association complex formed by TiHI₃ and BH₃ in the gas phase before they exchange ligands to yield TiH₂I₂ and BH₂I, singlet
functional: ωB97X-D3(BJ)
titanium–iodine distance for the bond that the reaction cleaves: 2.51 Å
Ti-I MBO (bond broken on reaction): 1.34
boron–hydrogen distance for the bond that the reaction cleaves: 1.26 Å
B-H MBO (bond broken on reaction): 0.65
Ti–H separation for the bond created by the reaction: 1.92 Å
titanium-hydrogen bond order from Mayer analysis for the bond that the reaction forms: 0.30